formula	symmetry	theory	optical absorption per unit volume of a small spherical particle in water between 400 and 700 nm [μm²/μm³]	optical absorption per unit volume of a small spherical particle in water between 700 and 1350 nm [μm²/μm³]
SrPd11Si	C2/m	r²SCAN	17	4.9
Cs1 Pd1 Se1	#12	r²SCAN+rVV10	11	9.5
Al5 Ni3 Sc2	#36	r²SCAN	17	5.9
Mg2 Pd3 Pt4	#12	r²SCAN	14	3.6
MgPd2Au6	P42/mnm	r²SCAN	24	4.4
Ba1 Ga4 Pd2 Rh1	#166	r²SCAN	24	5.6
MgZn2Ga2	I4/mmm	r²SCAN	9.4	4.4
Pd2Ag4Au5	C2/m	r²SCAN	26	4.1
Ba4GeSI2	P2/m	r²SCAN+rVV10	11	5.1
Ag1 Mg2 Sn1	#123	r²SCAN	13	1.4
Al4 Cu1 Pd1 Sr2	#38	r²SCAN	22	7.3
Pd1 Pt2 Sr1	#166	r²SCAN	19	4.4
Ru3 Sc4 Si1	#123	r²SCAN	14	5.9
Ge2 In1 Sb1 Te5	#156	r²SCAN+rVV10	8.2	3.1
SrPd2Ga2	P4/nmm	r²SCAN	35	3.6
As2 La1 Pd2 Sr1	#164	r²SCAN	17	8.0
B4 Hf1 Sc1	#191	r²SCAN	11	12
Ga1 Ni8	#139	r²SCAN	16	3.7
YCu2Sn2	P4/nmm	r²SCAN	14	6.4
Ag2SbTe3	Immm	r²SCAN+rVV10	13	4.9
Ag1 Cu2 Pd1 Sc4	#166	r²SCAN	28	8.6
Cu1 Sc6 Se5	#12	r²SCAN	24	9.7
La2CuZnSi2	P-6m2	r²SCAN	16	5.6
Ca2 Cu2 Ni1	#71	r²SCAN	26	6.2
Ca2CrH6	Fm-3m	r²SCAN	2.5	0.67
Pu1 Te2	#129	r²SCAN+rVV10	19	7.8
Fe1 Pt1 Rh2	#25	r²SCAN	8.3	2.4
Fe2 P2 Yb1	#139	r²SCAN	17	6.9
Co1 Pd3 Ti4	#123	r²SCAN	16	5.5
Pt1 Si2 Zr1	#63	r²SCAN	14	4.2
Au5 Li3	#65	r²SCAN	25	2.5
Mg2Pt3Sn2	R3m	r²SCAN	23	5.4